Computed values

r2SCAN meta-GGA run on amorphous In-Ga-O with In:Ga = 2:1, H atom (of a hydroxyl; nearest O at 0.968 and 2.29 Å; its O has In at 2.18 Å (which has 5 O), In at 2.18 Å (6 O)) at interstitial H (charge -1; as a hydroxyl; nearest metals In at 2.5 Å, In at 2.6 Å, In at 2.7 Å, Ga at 2.8 Å and Ga at 3.1 Å) (remark: such values missed their lab check, which had only other elements; a learned potential made the glass; metals trap two of the electrons, and in HSE06 such forms are almost never as stable as charge +1; includes a lasting rearrangement of the glass) finished: C_Q (e²qQ/h) of ²H = 0.296 MHz, EFG asymmetry parameter η = 0.08
LAK on r2SCAN geometries run on amorphous In-Ga oxide (In:Ga = 3:1), H atom (neighbours Ga at 1.56 Å (which has 3 O), In at 2.33 Å (5 O); nearest O at 2.52 and 2.66 Å) at an O vacancy holding one H (charge +1; as H on metal; the missing O was bonded to 2 In and 2 Ga; nearest metals Ga at 1.9 Å, In at 2.3 Å, Ga at 2.4 Å, In at 2.5 Å and Ga at 3.4 Å) (remark: such values missed their lab check, which had only other elements; a learned potential made the glass; the structure isn't a minimum in HSE06; includes a lasting rearrangement of the glass) finished: C_Q (e²qQ/h) of ²H = 0.086 MHz, EFG asymmetry parameter η = 0.08